According to r2SCAN meta-GGA, TiW8Bi (P4/nmm) has a volumetric mass density of 16.50 g/cm³, an energy relative to the most stable decomposition products of 44 meV/atom, an atomization energy per atom of 7.09 eV per atom and a density of states at the Fermi level of 0.57 per eV per atom.

According to r2SCAN meta-GGA, PbNd3Sn3TaO14 (P2_1, No. 4) has a volumetric mass density of 7.73 g/cm³ and an energy relative to the most stable decomposition products of 100 meV/atom.

According to r2SCAN+rVV10, Li2Sn2Te3 (R-3m, No. 166) has a volumetric mass density of 5.36 g/cm³, an energy relative to the most stable decomposition products of 24 meV/atom and an atomization energy per atom of 3.17 eV per atom.

At the r2SCAN meta-GGA level, Zr6N5 (I4/mmm) shows a volumetric mass density of 7.08 g/cm³, an energy relative to the most stable decomposition products of 40 meV/atom, an atomization energy per atom of 7.04 eV per atom and a density of states at the Fermi level of 0.60 per eV per atom.

At the r2SCAN meta-GGA level, CoZn (Pmma, No. 51) shows a volumetric mass density of 8.60 g/cm³, an atomization energy per atom of 3.07 eV per atom and a density of states at the Fermi level of 0.672 per eV per atom.

According to r2SCAN meta-GGA, LiAl3P2S2 (P-4m2, No. 115) has a volumetric mass density of 2.21 g/cm³, an energy relative to the most stable decomposition products of 22 meV/atom and an atomization energy per atom of 4.22 eV per atom.

According to r2SCAN meta-GGA, LiNbGa2 (P4/mmm, No. 123) has a volumetric mass density of 6.61 g/cm³, an energy relative to the most stable decomposition products of 61 meV/atom, an atomization energy per atom of 3.76 eV per atom and a density of states at the Fermi level of 0.23 per eV per atom.

According to r2SCAN meta-GGA, Ca7Pb6La2Ge6Si3O34 (Pm, No. 6) has a volumetric mass density of 5.42 g/cm³, an energy relative to the most stable decomposition products of 12 meV/atom and an atomization energy per atom of 5.48 eV per atom.